{"compound": "OH-terminated α-quartz SiO₂(0001) (geminal silanols, 9.7 OH/nm²)", "system": "etch step (*O)2SiF2 + COF2(g) → (*O)SiF3 + *OCOF (COF2 breaking the Si-O back bond), cell area 1.44 nm²", "method": "rev-vdW-DF2//r²SCAN+rVV10", "remark": "not checked against measurements", "binding energy of the reactant to the surface (negative if bound) [eV]": -0.35, "reaction energy from separated reactants to product [eV]": 0.79}
{"compound": "H-Si(100) surface (2×1, 1 H on each dimer atom)", "system": "etch step (*O)2(*SiH)SiF + HF(g) → (*O)(*SiH)SiF2 + *OH (HF breaking the Si-O back bond; O inserted in two of its back bonds), cell area 1.18 nm²", "method": "r²SCAN+rVV10", "remark": "not checked against measurements", "binding energy of the reactant to the surface (negative if bound) [eV]": -0.41, "reaction energy from separated reactants to product [eV]": -0.62}
{"compound": "otherwise hydrogen-covered silicon (001)-(2×1) surface with SB steps in the rebonded configuration", "system": "reaction SiHCl3(g) → SiHCl2* + Cl* (dissociative adsorption; SiHCl2 goes to the Ge atom and Cl to the Si atom) at two neighbouring rebonded atoms at a step's foot (bare Si and bare Ge), 4.73 nm² supercell", "method": "rev-vdW-DF2//r²SCAN+rVV10", "remark": "not checked against measurements", "binding energy before reaction (negative if bound) [eV]": -0.63, "reaction energy relative to the separated reactants [eV]": -2.27}
{"compound": "clean Ge(001)-(2×1)", "system": "reaction GeCl2(g) → GeCl2* (addition to dangling bonds; the Ge atom bridges the two sites) at the two atoms of one dimer (bare Ge and bare Ge), 2.56 nm² supercell", "method": "r²SCAN+rVV10", "remark": "not checked against measurements; one of the step's bonds has already formed", "binding energy before reaction (negative if bound) [eV]": -0.98}